{"compound": "HfZrGe₂S₂", "space_group": "No. 99", "system": "bromine replacing sulfur (next to 4 Hf and 1 Zr), 1 out of 8", "method": "SCAN", "N(E) within ~0.4 eV of EF [states/eV per atom]": 0.227}
{"compound": "HgZnSSe(11-20)", "space_group": "No. 156", "system": "slab thickness = 6.1 Å", "method": "HSE", "calculated energy band gap [eV]": 2.51}
{"compound": "SnC(10-10)", "space_group": "No. 186", "system": "6.2 Å thick hydrogen-passivated film", "method": "GGA-PBE", "calculated direct band gap [eV]": 2.134}
{"compound": "ordered Hf₀.₅Zr₀.₅C(10-10)", "space_group": "No. 166", "system": "slab thickness = 3.8 Å", "method": "GGA-PBEsol", "E_vac − E_VBM [eV]": 3.63}
{"compound": "BaSrTi₂O₆", "space_group": "No. 160", "system": "neutral titanium vacancy (site 1 of 2), relative to the pure elements, supercell of 30 atoms", "method": "AM05", "remark": "doubtful: it includes the strain energy of another functional's geometry", "formation energy E_f [eV]": 14.95}
{"compound": "WSiC₂", "space_group": "No. 186", "method": "GGA-PBE", "formation energy from the elements [eV/atom]": 0.30}
{"compound": "Nb₂WCo₉", "space_group": "No. 160", "method": "RPBE", "remark": "doubtful: it includes the strain energy of another functional's geometry", "formation energy from the elements [eV/atom]": -0.09}
{"compound": "HgP₄(010)", "space_group": "No. 14", "system": "slab thickness = 13.0 Å", "method": "r²SCAN", "average nearest-neighbor distance [Å]": 2.258, "slab thickness between the outermost nuclei [Å]": 12.11, "smallest interatomic separation [Å]": 2.143}
{"compound": "Pb₆Zn₂Se₃Te₅", "space_group": "No. 38", "method": "GGA-PBEsol", "volume [Å³ per atom]": 29.5}
{"compound": "Ga₂Al₃P₂As₃", "space_group": "No. 8", "method": "GGA-PBE", "lattice parameter along the a axis [Å]": 13.23, "b [Å]": 3.993, "c-axis length [Å]": 9.774, "crystal density [g cm⁻³]": 3.749, "average nearest-neighbor distance [Å]": 2.415, "∠(a, c) of the conventional cell [degrees]": 119.5}
{"compound": "NaSn2", "space_group": "C2/m", "system": "Pb substituting for Sn (site 2 of 5), 1 in 16", "method": "GGA-PBEsol", "remark": "doubtful", "N(E) within ~0.4 eV of EF [states/eV per atom]": 0.198}
{"compound": "TiSi", "system": "slab cut parallel to the (010) plane, thickness ≈ 8 Å", "method": "WC", "N(E) within ~0.2 eV of EF [states/eV per atom]": 0.870}